DFT results

According to harmonic transition-state theory on RPBE//rev-vdW-DF2, the elementary step CCHCCO* + * → CCHC* + CO* on Ru(10-15) has a log10 of the forward rate constant in s⁻¹ (200 °C) of 11.9, a log10 of the forward rate constant in s⁻¹ (300 °C) of 12.2, a log10 of the forward rate constant in s⁻¹ (400 °C) of 12.4 and a log10 of the backward rate constant in s⁻¹ (300 °C, per site at unit coverages) of 6.9.

At the harmonic transition-state theory on rev-vdW-DF2 level, the elementary step SiCl3F* + * → SiCl2F* + Cl* on Mo3Si(110) with Si termination (remark: this method missed its lab check on barriers; DFT didn't follow the whole path) shows a log10 of the forward rate constant in s⁻¹ (200 °C) of 9.8, a log10 of the forward rate constant in s⁻¹ (300 °C) of 10.2, a log10 of the forward rate constant in s⁻¹ (400 °C) of 10.4, a log10 of the backward rate constant in s⁻¹ (300 °C, per site at unit coverages) of 0.7 and a log10 of the reaction probability per collision from the gas (300 °C) of -2.7.

According to harmonic transition-state theory on RPBE//rev-vdW-DF2, HCO(ads) → CH(ads) + O(ads) on the Mo(111) surface has a log10 of the forward rate constant in s⁻¹ (200 °C) of 6.8, a log10 of the forward rate constant in s⁻¹ (300 °C) of 7.9, a log10 of the forward rate constant in s⁻¹ (400 °C) of 8.7 and a log10 of the backward rate constant in s⁻¹ (300 °C, per site at unit coverages) of -2.5.

According to harmonic transition-state theory on rev-vdW-DF2, the reaction cyclo[CCHCHCHCH]* → cyclo[CCCHCHCH]* + H* on Si-terminated TaSi2(10-12) (remark: this method missed its lab check on barriers) has a log10 of the forward rate constant in s⁻¹ (200 °C) of 4.9, a log10 of the forward rate constant in s⁻¹ (300 °C) of 6.4 and a log10 of the forward rate constant in s⁻¹ (400 °C) of 7.4.

According to harmonic transition-state theory on r2SCAN+rVV10//rev-vdW-DF2, CH3CH(ads) → CH2CH(ads) + H(ads) on Al-terminated γ-TiAl(110) (remark: the same calculation in rev-vdW-DF2 missed its lab check on barriers; the slab's lower magnetic state isn't used) has a log10 of the forward rate constant in s⁻¹ (200 °C) of 1.7, a log10 of the forward rate constant in s⁻¹ (300 °C) of 3.6, a log10 of the forward rate constant in s⁻¹ (400 °C) of 5.0 and a log10 of the backward rate constant in s⁻¹ (300 °C, per site at unit coverages) of 3.7.

According to harmonic transition-state theory on optB88-vdW//rev-vdW-DF2, BHF(ads) → BF(ads) + H(ads) on the Pt(111) surface (remark: the same calculation in rev-vdW-DF2 missed its lab check on barriers; the saddle is mainly another motion than the bond's breaking) has a log10 of the forward rate constant in s⁻¹ (200 °C) of 11.5, a log10 of the forward rate constant in s⁻¹ (300 °C) of 11.6, a log10 of the forward rate constant in s⁻¹ (400 °C) of 11.7 and a log10 of the backward rate constant in s⁻¹ (300 °C, per site at unit coverages) of 1.1.

At the harmonic transition-state theory on r2SCAN+rVV10//rev-vdW-DF2 level, the reaction CoI* → Co* + I* on Si-terminated CoSi2(111) (remark: the same calculation in rev-vdW-DF2 missed its lab check on barriers) shows a log10 of the forward rate constant in s⁻¹ (200 °C) of 8.8, a log10 of the forward rate constant in s⁻¹ (300 °C) of 9.4, a log10 of the forward rate constant in s⁻¹ (400 °C) of 9.8 and a log10 of the backward rate constant in s⁻¹ (300 °C, per site at unit coverages) of 6.3.

At the harmonic transition-state theory on optB88-vdW//rev-vdW-DF2 level, the splitting of an adsorbed Si2Cl6 molecule into 2 SiCl3 adspecies on Co/Si-terminated CoSi(100) (remark: the same calculation in rev-vdW-DF2 missed its lab check on barriers) shows a log10 of the forward rate constant in s⁻¹ (200 °C) of 10.1, a log10 of the forward rate constant in s⁻¹ (300 °C) of 10.7, a log10 of the forward rate constant in s⁻¹ (400 °C) of 11.1, a log10 of the backward rate constant in s⁻¹ (300 °C, per site at unit coverages) of -0.3 and a log10 of the reaction probability per collision from the gas (300 °C) of 0.0.

At the harmonic transition-state theory on r2SCAN+rVV10//rev-vdW-DF2 level, the reaction AlH2(Cp)* → AlH2* + (Cp)* on Al-terminated Al3Ta(110) (remark: the same calculation in rev-vdW-DF2 missed its lab check on barriers) shows a log10 of the forward rate constant in s⁻¹ (200 °C) of 2.5, a log10 of the forward rate constant in s⁻¹ (300 °C) of 4.4, a log10 of the forward rate constant in s⁻¹ (400 °C) of 5.7, a log10 of the backward rate constant in s⁻¹ (300 °C, per site at unit coverages) of 10.6 and a log10 of the reaction probability per collision from the gas (300 °C) of 0.0.

According to harmonic transition-state theory on r2SCAN+rVV10//rev-vdW-DF2, the elementary step CCHCHCO* + * → CHCHC* + CO* on Rh(111) (remark: the same calculation in rev-vdW-DF2 missed its lab check on barriers; the slab's lower magnetic state isn't used) has a log10 of the forward rate constant in s⁻¹ (200 °C) of 4.3, a log10 of the forward rate constant in s⁻¹ (300 °C) of 6.0, a log10 of the forward rate constant in s⁻¹ (400 °C) of 7.2 and a log10 of the backward rate constant in s⁻¹ (300 °C, per site at unit coverages) of 0.6.

According to harmonic transition-state theory on rev-vdW-DF2, the reaction dmbd* → CH3C(CH)C(CH2)CH3* + H* on Ru/Si-terminated CsCl-type RuSi(110) (dmbd: 2,3-dimethylbutadiene) (remark: this method missed its lab check on barriers) has a log10 of the forward rate constant in s⁻¹ (200 °C) of 1.5, a log10 of the forward rate constant in s⁻¹ (300 °C) of 3.5, a log10 of the forward rate constant in s⁻¹ (400 °C) of 4.9, a log10 of the backward rate constant in s⁻¹ (300 °C, per site at unit coverages) of 5.9 and a log10 of the reaction probability per collision from the gas (300 °C) of -2.5.

At the harmonic transition-state theory on rev-vdW-DF2 level, CH2CH2CH2C(ads) → CHCH2CH2C(ads) + H(ads) on the Ir(111) surface (remark: this method missed its lab check on barriers) shows a log10 of the forward rate constant in s⁻¹ (200 °C) of 8.9, a log10 of the forward rate constant in s⁻¹ (300 °C) of 9.6, a log10 of the forward rate constant in s⁻¹ (400 °C) of 10.1 and a log10 of the backward rate constant in s⁻¹ (300 °C, per site at unit coverages) of 8.8.